## amorphous In-Ga-Zn oxide (In:Ga:Zn = 3:2:1), metal atom (of those within 4 Å) whose 1s level changes most at interstitial H (charge +1)
r2SCAN ΔSCF results
remark: not checked against measurements; a learned potential made the glass; without the cell's charged background, about 0.2 eV higher per unit of positive charge; some sites include a lasting rearrangement of the glass
min. ΔBE(In 3d) (12 In sites, vs. mean In BE of the defect-free film): -0.26 eV
In 3d core-level shift (CLS) from the mean In 3d BE of the defect-free film, maximum across the 12 sites that are In: 0.67 eV
avg. ΔBE(Zn 2p) (4 Zn sites, vs. mean Zn BE of the defect-free film): 0.37 eV
min. ΔBE(Zn 2p) (4 Zn sites, vs. mean Zn BE of the defect-free film): 0.16 eV
Zn 2p core-level shift (CLS) from the mean Zn 2p BE of the defect-free film, maximum across the 4 sites that are Zn: 0.65 eV

## amorphous In-Ga-Zn oxide (In:Ga:Zn = 2:1:3), In atom (neighbours O at 2.03, 2.05, 2.11 and 2.12 Å; nearest metal Zn at 3.15 Å; 2.53 Å from the defect) at interstitial H (charge +1; as a hydroxyl; nearest metals In at 2.5 Å, In at 2.7 Å, In at 2.8 Å, Zn at 2.9 Å and Zn at 3.1 Å)
HSE06 ΔSCF on r2SCAN geometries results
remark: not checked against measurements; a learned potential made the glass; without the cell's charged background, about 0.2 eV higher per unit of positive charge
In 3d core-level binding energy shift relative to the In average in the defect-free film: 0.67 eV

## amorphous In-Zn oxide (In:Zn = 2:1), In atom (neighbours O at 2.11, 2.12, 2.13 and 2.25 Å; H at 1.82 Å; nearest metal Zn at 3.19 Å; 1.82 Å from the defect) at an O vacancy holding one H (charge +1; as H on metal; the missing O was bonded to 4 In; nearest metals In at 1.9 Å, In at 2.4 Å, In at 2.4 Å, In at 2.8 Å and Zn at 3.5 Å)
LAK ΔSCF on r2SCAN geometries results
remark: not checked against measurements; a learned potential made the glass; without the cell's charged background, about 0.2 eV higher per unit of positive charge
In 3d core-level binding energy shift relative to the In average in the defect-free film: -0.05 eV

## low-density a-InGaZnO4 model with ρ = 5.53 g·cm⁻³, In atom (with a share of the trapped electrons; neighbours O at 2.09, 2.23, 2.31 and 2.42 Å; nearest metal Zn at 2.79 Å; 1.69 Å from the defect) at an O vacancy with one H 2.7 Å away (charge -1; as H on metal; the missing O was bonded to 2 In and 1 Zn; the metals nearest to the vacant site are Zn at 1.7 Å, In at 1.7 Å, In at 2.3 Å, Zn at 3.2 Å and In at 3.3 Å)
r2SCAN ΔSCF results
remark: not checked against measurements; a learned potential made the glass; metals trap two of the electrons, and in HSE06 such forms are almost never as stable as charge +1; without the cell's charged background, about 0.2 eV higher per unit of positive charge
In 3d core-level binding energy shift relative to the In average in the defect-free film: -0.54 eV